[r2SCAN] UGa2 in P6/mmm: mean U Bader volume = 23.7 Å3, mean Ga Bader volume = 20.1 Å3
[r2SCAN] KCuF4 in P21/c: mean K Bader volume = 18.9 Å3, mean Cu Bader volume = 7.9 Å3, mean F Bader volume = 14.8 Å3
[r2SCAN] SrLaAuSn in F-43m: mean Sr Bader volume = 19.6 Å3, mean La Bader volume = 25.0 Å3, mean Au Bader volume = 34.5 Å3, mean Sn Bader volume = 40.4 Å3
[r2SCAN] Cu11Zn in P2/m: mean Cu Bader volume = 11.6 Å3, mean Zn Bader volume = 11.5 Å3
[r2SCAN] Rb4IO6 in R-3c: mean Rb Bader volume = 26.8 Å3, mean I Bader volume = 8.4 Å3, mean O Bader volume = 17.0 Å3
[r2SCAN] La5Cu4AuAl15 in I4mm: mean La Bader volume = 22.8 Å3, mean Cu Bader volume = 25.7 Å3, mean Au Bader volume = 35.0 Å3, mean Al Bader volume = 16.3 Å3
[r2SCAN] Ba2Pd6BP in R-3m: mean Ba Bader volume = 23.7 Å3, mean Pd Bader volume = 19.4 Å3, mean B Bader volume = 7.6 Å3, mean P Bader volume = 18.6 Å3
[r2SCAN] Ca2Zn2Sn in Immm: mean Ca Bader volume = 15.7 Å3, mean Zn Bader volume = 25.6 Å3, mean Sn Bader volume = 37.5 Å3
[r2SCAN] ThCoGa in P-62m: mean Th Bader volume = 22.1 Å3, mean Co Bader volume = 16.4 Å3, mean Ga Bader volume = 17.1 Å3
[r2SCAN] Ca4CuP3 in P6_3/mmc: mean Ca Bader volume = 14.6 Å3, mean Cu Bader volume = 17.5 Å3, mean P Bader volume = 37.0 Å3
[r2SCAN] ScFeBC in P4/nmm: mean Sc Bader volume = 9.4 Å3, mean Fe Bader volume = 11.6 Å3, mean B Bader volume = 7.5 Å3, mean C Bader volume = 15.2 Å3
[r2SCAN] ZrTi5Co6 in Cmmm: mean Zr Bader volume = 13.3 Å3, mean Ti Bader volume = 10.1 Å3, mean Co Bader volume = 17.1 Å3
[r2SCAN+rVV10] Nb2PtS6 in C2/m: mean Pt Bader volume = 18.9 Å3, mean Nb Bader volume = 11.6 Å3, mean S Bader volume = 22.2 Å3
[r2SCAN] Er2(SeO3)3 in P-1: mean Er Bader volume = 12.6 Å3, mean Se Bader volume = 15.8 Å3, mean O Bader volume = 15.1 Å3
[r2SCAN+rVV10] Au2BiSb3 in R-3: mean Au Bader volume = 24.1 Å3, mean Bi Bader volume = 27.1 Å3, mean Sb Bader volume = 26.3 Å3
[r2SCAN+rVV10] K3HCl2 in Immm: mean K Bader volume = 22.5 Å3, mean H Bader volume = 24.8 Å3, mean Cl Bader volume = 38.2 Å3
[r2SCAN+rVV10] BiPaSe4 in P2/m: mean Bi Bader volume = 24.0 Å3, mean Pa Bader volume = 20.2 Å3, mean Se Bader volume = 34.8 Å3
[r2SCAN] V6Mo3Mn in P21/m: mean V Bader volume = 11.5 Å3, mean Mo Bader volume = 18.1 Å3, mean Mn Bader volume = 15.1 Å3
[r2SCAN] MgTiPtZn in F-43m: mean Mg Bader volume = 5.2 Å3, mean Ti Bader volume = 10.5 Å3, mean Pt Bader volume = 28.9 Å3, mean Zn Bader volume = 17.4 Å3
[r2SCAN] Zr3Ni20B6 in Fm-3m: mean Zr Bader volume = 11.8 Å3, mean Ni Bader volume = 10.9 Å3, mean B Bader volume = 7.5 Å3
[r2SCAN] Zr3CoSi3 in C2/m: mean Zr Bader volume = 14.8 Å3, mean Co Bader volume = 14.0 Å3, mean Si Bader volume = 19.0 Å3
[r2SCAN+rVV10] LiPb2BrCl4 in C2/m: mean Li Bader volume = 3.9 Å3, mean Pb Bader volume = 22.9 Å3, mean Br Bader volume = 31.8 Å3, mean Cl Bader volume = 29.2 Å3
[r2SCAN] Sc4CoGa3 in P4/mmm: mean Sc Bader volume = 11.8 Å3, mean Co Bader volume = 21.5 Å3, mean Ga Bader volume = 25.0 Å3
[r2SCAN+rVV10] Tl2PdI2Br4 in C2/m: mean Tl Bader volume = 31.4 Å3, mean Pd Bader volume = 14.9 Å3, mean I Bader volume = 38.5 Å3, mean Br Bader volume = 31.2 Å3